Computed values

Formula; Symmetry; Case; Method; QS(Ir) [mm/s]; Ir-site V_zz [×10²¹ V/m²]; Asymmetry parameter of the electric field gradient at Ir
Ir1 La4 Rh1 Se2; P2/m, monoclinic; 193Ir Mössbauer parameters; r2SCAN+rVV10; -1.92; -12.4; 0.21